DFT results

* Rb2KInBr4 (space group P2/m): DFT-HSE06 mean distance from Br to its 6 nearest neighbours 3.417 Å